| crystal | system | theory | remark | infrared intensity (per cell, field normal to the surface) [km/mol] |
|---|---|---|---|---|
| amorphous SiO2 with 4.1 OH per nm² | band of the bend of CH bonded to two C and Hf (mixed with the C-C stretch of CH bonded to two C and Hf; the highest in wavenumber of 6 such; 2 modes per cell) at the reacting site after the step O-H* + O-Hf(C5H5)(NMe2)2* → (O)2Hf(C5H5)(NMe2)* + HNMe2 (earlier: HfCp(NMe2)3 binds at O-H and loses NMe2 as HNMe2), 1.5 nm² cell | r2SCAN+rVV10 | not checked against measurements; one small patch, and a learned potential made the glass; the product may have lower forms | 0.8 |
| Si(100)-(2×1)-H phase with all dimers doubly occupied as H–Si–Si–H | band of the wag of CH2 bonded to C and N (mixed with the umbrella of CH3 bonded to C; 3 modes per cell) at the reacting site after the step Si-H* + Hf(NEtMe)4 → Si-Hf(NEtMe)3* + HNEtMe, 1.2 nm² surface cell | GGA-PBEsol | not checked against measurements; the product may have lower forms | 3.7 |
| β-Si3N4(0001) with 6.0 NH2 and 6.0 NH per nm² | band of the bend of NH bonded to Hf and Si (mixed with the symmetric N-C stretch of CH3 bonded to N; one mode per cell) at the reacting site after the step N-H* + Hf(NMe2)4 → N-Hf(NMe2)3* + HNMe2, 1.5 nm² cell | GGA-PBEsol | not checked against measurements; the product may have lower forms | 140 |